| Crystal | Space group | System | Method | Remark | Result |
|---|---|---|---|---|---|
| HgNa2Se2 | I4/mmm, #139 | - | evGW0@PBEsol | - | calculated E_g (direct) 3.100 eV |
| γ′-Co3Ti | - | (110)-plane biaxial strain: +2.4%, cell clamped out of plane | DFT (r2SCAN) | doubtful | minimum optical phonon frequency ω_min at the Γ point (imaginary modes negative) 157.8 cm-1 |
| LiVCoAl | F-43m | -1.2% biaxial strain in the (001) plane | DFT (r2SCAN) | - | cell volume per atom 11.5 Å³/atom |
| Cu2GeTe3 | Imm2, #44 | uniaxial [001] strain of -0.75% | hybrid DFT (HSE06) | - | cell volume per atom 27.0 Å³/atom |